DFT results

Compound & Space group & Case & Theory & Remark & Result \\
\hline
Ba$_2$ScZrO$_6$ & Fm$\bar{3}$m, cubic & - & r²SCAN & - & density of states within about 0.4 eV of the Fermi level 0.720 states/eV per atom \\
CaRuFeSi$_2$ & I$\bar{4}$m2, tetragonal & Fe-site Mo, substitution level 1/5 & HSE06 & - & density of states within about 0.4 eV of the Fermi level 0.450 states/eV per atom \\
ordered Sr$_{0.5}$Ca$_{0.5}$ZnSi & P$\bar{3}$m1, trigonal & neutral missing Sr atom, periodic cell with 24 atoms & r2SCAN+SOC & - & density of states within about 0.4 eV of the Fermi level 0.388 states/eV per atom \\
PdAu2Sn2 & C2/c & - & HSE12s & - & density of states within about 0.4 eV of the Fermi level 0.306 states/eV per atom \\
famatinite-type Cu$_3$AsSe$_4$ & - & Se-site Sb, substitution level 1/16 & BEEF-vdW & - & density of states within about 0.4 eV of the Fermi level 0.397 states/eV per atom \\
1T-PtSe$_2$ & - & Pt-site Y, substitution level 1/9 & rVV10 & - & density of states within about 0.4 eV of the Fermi level 0.288 states/eV per atom \\
Ru$_3$Co$_3$Cu$_2$ & Pmm2, orthorhombic & - & GGA-PBEsol & - & density of states within about 0.4 eV of the Fermi level 1.306 states/eV per atom; spin polarisation near the Fermi level -16.43 %; largest spin moment on one atom 1.432 μB \\
IrSn & P$\bar{3}$m1, trigonal & Sn-site Lu, substitution level 1/18 & GGA-PBEsol & - & density of states within about 0.4 eV of the Fermi level 0.449 states/eV per atom \\
AsP & R$\bar{3}$m, rhombohedral & - & rVV10 & - & density of states within about 0.4 eV of the Fermi level 0.167 states/eV per atom \\
CaZnSn & F$\bar{4}$3m, cubic & - & mTASK & - & density of states within about 0.4 eV of the Fermi level 0.063 states/eV per atom \\
Co$_6$Pd & R$\bar{3}$m, rhombohedral & Co-site Ir (site 1 of 3), doped with 4.17% iridium & r²SCAN & - & density of states within about 0.4 eV of the Fermi level 0.832 states/eV per atom; spin polarisation near the Fermi level -64.97 %; net spin moment of the cell 43.92 μB; largest spin moment on one atom 1.959 μB \\
tetragonal Pt$_2$Si & - & Pt-site Ca, substitution level 1/16 & AM05 & - & density of states within about 0.4 eV of the Fermi level 0.434 states/eV per atom \\
Zr$_3$TaSi$_2$ & Fmm2, orthorhombic & neutral missing Ta atom, periodic cell with 36 atoms & HSE06 & - & density of states within about 0.4 eV of the Fermi level 0.414 states/eV per atom \\
Zr$_3$IrRhAuZn$_3$ & P3, trigonal & - & HSE06 & - & density of states within about 0.4 eV of the Fermi level 0.503 states/eV per atom \\
NbIr & P4/mmm, tetragonal & Nb-site W, doped with 12.5% tungsten & r²SCAN & - & density of states within about 0.4 eV of the Fermi level 0.659 states/eV per atom \\
Ir & - & Co on a lattice site, doped with 12.5% cobalt & optB88-vdW & doubtful & density of states within about 0.4 eV of the Fermi level 1.178 states/eV per atom; net spin moment of the cell 0.842 μB; largest spin moment on one atom 0.527 μB \\
L12 TiAl$_3$ & - & Ti-site Nb, substitution level 1/8 & optPBE-vdW & - & density of states within about 0.4 eV of the Fermi level 0.569 states/eV per atom \\
1T-NbS$_2$ & P$\bar{3}$m1, trigonal & S-site N, substitution level 1/18 & HISS & - & density of states within about 0.4 eV of the Fermi level 0.234 states/eV per atom \\
YSc$_2$GaN & P4/mmm, tetragonal & neutral Y on the Sc site, periodic cell with 30 atoms & r²SCAN & - & density of states within about 0.4 eV of the Fermi level 0.441 states/eV per atom \\
La$_5$Si$_3$O & Fmmm, orthorhombic & O-site S, substitution level 1/4 & GGA-PBEsol & doubtful: the cells may differ in a second way, such as a distortion that only some of them made, so their differences needn't come from the stated change & density of states within about 0.4 eV of the Fermi level 0.785 states/eV per atom \\
MoGeSi & P4/nmm & neutral Ge-on-Si antisite, 24-atom cell & LDA & - & density of states within about 0.4 eV of the Fermi level 0.152 states/eV per atom \\
Au$_3$Cu$_5$ & Cmmm, orthorhombic & Cu-site Zn (site 1 of 3), substitution level 1/20 & r²SCAN & - & density of states within about 0.4 eV of the Fermi level 0.269 states/eV per atom \\
CaSb$_2$ & Fddd, orthorhombic & Sb-site Ga (next to 4 Ca and 8 Sb), substitution level 1/16 & GGA-PBEsol & doubtful & density of states within about 0.4 eV of the Fermi level 0.341 states/eV per atom \\
SnWSe4 & P2/m & - & r2SCAN+rVV10 & - & density of states within about 0.4 eV of the Fermi level 0.423 states/eV per atom \\
Ta2NbWS8 & P-6m2 & - & r2SCAN+rVV10 & - & density of states within about 0.4 eV of the Fermi level 0.486 states/eV per atom \\
TaNb$_2$SiC$_4$ & P3m1, trigonal & - & r²SCAN & - & density of states within about 0.4 eV of the Fermi level 0.396 states/eV per atom \\
Nb$_2$TiVS$_8$ & Cmmm, orthorhombic & - & r²SCAN & - & density of states within about 0.4 eV of the Fermi level 0.592 states/eV per atom \\
MnCuIn$_2$ & P4/mmm, tetragonal & - & HSE06 & doubtful: it relaxed to a cell whose proportions differ from the given one's by over 8% & density of states within about 0.4 eV of the Fermi level 0.358 states/eV per atom; spin polarisation near the Fermi level -18.01 %; shear modulus (Hill average) 12.87 GPa; Young's modulus (Hill average) 36.06 GPa; elastic constant C11 100.6 GPa; elastic constant C12 50.09 GPa \\
Ca$_2$PtPd$_3$Al$_4$ & P$\bar{4}$m2, tetragonal & neutral missing Pt atom, periodic cell with 40 atoms & HSE12s & - & density of states within about 0.4 eV of the Fermi level 0.374 states/eV per atom \\
Ba$_2$GaSi$_3$ & Fmmm, orthorhombic & neutral native Ga interstitial, periodic cell with 24 atoms & HSE12s & - & density of states within about 0.4 eV of the Fermi level 0.446 states/eV per atom \\
Y2Nb2C3 & P-1 & neutral C vacancy (next to 2 Nb), 35-atom cell & GGA-PBEsol & - & density of states within about 0.4 eV of the Fermi level 0.571 states/eV per atom \\
Ti$_2$ZrMoSe$_7$Te & Pm, monoclinic & - & LDA & - & density of states within about 0.4 eV of the Fermi level 0.519 states/eV per atom \\